Simulation summary

r2SCAN+rVV10 run on Ru(EtCp)2 adsorbed on hydroxylated wurtzite ZnO(0001), with 5.6 bridging OH per nm², molecular adsorbate, areal density 0.92 nm⁻² (remark: the slab has an unscreened polarization field) finished: shortest nonbonded distance from adsorbate Ru to surface H = 2.71 Å, largest change in Ru-C bond length on adsorption = 0.028 Å